Simulation summary

[DFT-r2SCAN] Pb8SSe6Te (Cmmm, orthorhombic) (remark: doubtful): orientationally averaged effective hole mass (harmonic average) = 0.138 m₀
[DFT-PBEsol] Sr6SeTe5 (C2/m, monoclinic): orientationally averaged effective hole mass (harmonic average) = 0.341 m₀, Voigt–Reuss–Hill shear modulus = 22.81 GPa, Hill-averaged Young's modulus = 56.75 GPa, Poisson's ratio (Voigt–Reuss–Hill average) = 0.244, aggregate compressional wave velocity V_P = 3.700 km s⁻¹
[PBEsol+U] Rb2MnF5Br (I4mm, tetragonal): orientationally averaged effective hole mass (harmonic average) = 1.597 m₀, maximum atom-resolved spin moment = 3.039 Bohr magnetons
[rVV10] Li2ReBr6 (R-3, rhombohedral) (remark: not the ground state; doubtful): orientationally averaged effective hole mass (harmonic average) = 2.098 m₀
[DFT-PBEsol] BeCd3S2Te2 (Cm, monoclinic) (remark: doubtful): orientationally averaged effective hole mass (harmonic average) = 0.236 m₀
[MVS] Cu2Ga4As2SeS3 (C2): orientationally averaged effective hole mass (harmonic average) = 0.443 m₀
[DFT-r2SCAN] Cs2PdO2 (Cmc21, orthorhombic): orientationally averaged effective hole mass (harmonic average) = 2.098 m₀
[WC] RaAuTeF (P4/nmm, tetragonal): orientationally averaged effective hole mass (harmonic average) = 0.264 m₀
[DFT-PBEsol] TlGaCl2F4 (C2/m) (remark: doubtful): orientationally averaged effective hole mass (harmonic average) = 1.250 m₀
[r2SCAN+D3(BJ)-ATM] LaBiAl2O6 (I4mm, tetragonal) (remark: doubtful): orientationally averaged effective hole mass (harmonic average) = 1.124 m₀
[DFT (LDA)] Cs2AuI (P4/mmm): orientationally averaged effective hole mass (harmonic average) = 0.359 m₀
[DFT-r2SCAN] Sr2ScBiO6 (I4/m, tetragonal) (remark: doubtful): orientationally averaged effective hole mass (harmonic average) = 2.264 m₀